Calculated properties

Within EAM (force field), Ti4Mo3 (C2/m) is found to have a bulk modulus B_0 of 145 GPa. Ba3 C3 N3 Rh1 (P63/m) (+0.8% uniaxial strain along [11-20]) was studied in HSE06, where its calculated lowest direct band-gap energy E_dir equals 1.542 eV. Au5 Ta1 (P4/mmm) was studied in PET-OMat-S (machine-learned potential), where its E_form equals -0.06 eV per atom. Hf1 Nb1 Sn1 Ti1 (P4mm) was studied in HSE12, where its volume equals 19.4 Å3/atom. Within rigid-ion Morse (force field), Mg2 O4 Sn1 (C2/m) (+1.5% uniaxial strain along [100]) is found to have an E(ε) − E(0) of 1.219 meV per atom and an applied uniaxial stress (σ > 0 for tension) of 2.272 GPa. Within PBEsol, a two-dimensional crystal of As4 S3 Te3 (+1.5% biaxial strain in its plane) is found to have an E(ε) − E(0) of 2.291 meV per atom and a mean normal membrane stress (tension positive) of 0.975 N/m. Cl6 Cs1 Hg1 Tl1 (P312) was studied in r2SCAN+SOC, where its average electron effective mass equals 0.97 mₑ. Within r2SCAN, Ge1 O3 Ti1 (P4mm) (at 4 GPa) (remark: doubtful) is found to have an average electron effective mass of 1.14 mₑ. Nb1 Ni7 (P-6m2) was studied in HSE06 (remark: without LO-TO splitting), where its ω_max(Γ) equals 286 cm⁻¹. A two-dimensional crystal of Hf1 S2 Se2 Ta1 (+1.2% biaxial strain in its plane) was studied in PBEsol, where its electronic DOS in a window of about ±0.2 eV centered on the Fermi energy equals 0.339 states/eV per atom, its E(ε) − E(0) equals 3.028 meV per atom and its mean normal membrane stress (tension positive) equals 1.188 N/m. Within HSE06+D3(BJ), C20H16Br4FeS8Se8 (P-1) (-2.4% biaxial strain in the (010) plane, other dimensions held) is found to have a calculated band-gap energy of 0.00 eV. Within HSE06, Cd3 Mg1 Se2 Te2 (P3m1) is found to have a calculated band-gap energy of 1.35 eV. Within r2SCAN, Hg2 Pb1 S1 Te2 (Imm2) (on the lattice of PbCd2STe2) (remark: doubtful) is found to have an average electron effective mass of 0.21 mₑ. Within MACE-MPA-0 (machine-learned potential), HfCr4Al3 (P4/mmm) is found to have an E_form of 0.04 eV per atom. Lu1 P2 Sc1 (R-3m) was studied in r2SCAN, where its E_form equals -1.74 eV per atom. Cu1 Ge2 Mn1 Sr1 (F222) (I-4m2 order) was studied in vdW-DF2, where its electronic DOS in a window of about ±0.4 eV centered on the Fermi energy equals 0.562 states/eV per atom, its DOS spin polarization near E_F equals -4.95 % and its largest local spin magnetic moment μ_spin equals 2.928 μB.